Computed values

r2SCAN+rVV10 run on 4-atom Zn cluster on TiN(111) capped by 1 ML O occupying the N sites of the following layer, without surface reaction (remark: this method missed its lab check; a larger cell may hold a lower, longer shape; an idealized termination) finished: ΔE(upright or heaped − flat-lying) = 0.76 eV
DFT-PBEsol run on a 2-atom Sb cluster on bare GaAs(110), unreacted with the surface (remark: the same calculation in r2SCAN+rVV10 missed its lab check) finished: ΔE(upright or heaped − flat-lying) = 1.06 eV
r2SCAN+rVV10 run on adsorbed manganese cluster of 2 atoms on single-layer MoSe2, without surface reaction (remark: this method missed its lab check; rests on an intact structure that is metastable against reacting with the surface) finished: ΔE(upright or heaped − flat-lying) = 0.67 eV
r2SCAN+rVV10 run on a 2-atom Sb cluster on 4H-SiC(0001), with one H on each top Si atom, unreacted with the surface (remark: this method missed its lab check) finished: ΔE(upright or heaped − flat-lying) = 0.03 eV
rev-vdW-DF2 run on iron cluster (n = 6) on a bare GaN(10-10) substrate, without surface reaction (remark: the same calculation in r2SCAN+rVV10 missed its lab check; a larger cell may hold a lower, longer shape; the flat form isn't level) finished: ΔE(upright or heaped − flat-lying) = 0.10 eV
rev-vdW-DF2 run on Ru_3 adsorbed on Cl-covered α-cristobalite SiO2(101) (4.9 Cl/nm²), without surface reaction (remark: the same calculation in r2SCAN+rVV10 missed its lab check; rests on an intact structure that is metastable against reacting with the surface) finished: ΔE(upright or heaped − flat-lying) = -0.07 eV
r2SCAN+rVV10 run on supported Bi_4 cluster on Mo(110) with a half-monolayer (2×1) adlayer of O in 3-fold hollows, without surface reaction (remark: this method missed its lab check; a larger cell may hold a lower, longer shape; the flat form isn't level) finished: ΔE(upright or heaped − flat-lying) = 0.93 eV
DFT-PBEsol run on Bi_3/β-Si3N4(10-10) with surface NH2 and NH densities of 4.5 and 4.5 nm⁻², respectively, without surface reaction (remark: the same calculation in r2SCAN+rVV10 missed its lab check) finished: ΔE(upright or heaped − flat-lying) = -0.17 eV
rev-vdW-DF2 run on Mn_2 on clean Si(100)-p(2×2) with buckled dimers, without surface reaction (remark: the same calculation in r2SCAN+rVV10 missed its lab check; may include a change of the surface itself; an atom lies within the surface) finished: ΔE(upright or heaped − flat-lying) = 0.65 eV
DFT-PBEsol run on a 3-atom Au cluster on bare RuO2(110), unreacted with the surface (remark: the same calculation in r2SCAN+rVV10 missed its lab check; the slab's magnetism may be an artefact) finished: ΔE(upright or heaped − flat-lying) = -0.22 eV
RPBE run on bismuth cluster (n = 4) on a bare TiC(100) substrate, without surface reaction (remark: the same calculation in r2SCAN+rVV10 missed its lab check) finished: ΔE(upright or heaped − flat-lying) = 0.83 eV
HSE06+D3(BJ)//r2SCAN+rVV10 run on a 4-atom Re cluster on bare monoclinic HfO2(-111), unreacted with the surface (remark: the same calculation in r2SCAN+rVV10 missed its lab check; rests on an intact structure that is metastable against reacting with the surface) finished: ΔE(upright or heaped − flat-lying) = 0.82 eV